CdMnO2 (R-3m) by r2SCAN+U => maximum local magnetic moment 4.28 Bohr magnetons, magnetization 0.00 T, FM stabilisation energy against the most favourable competing order -18 meV per magnetic atom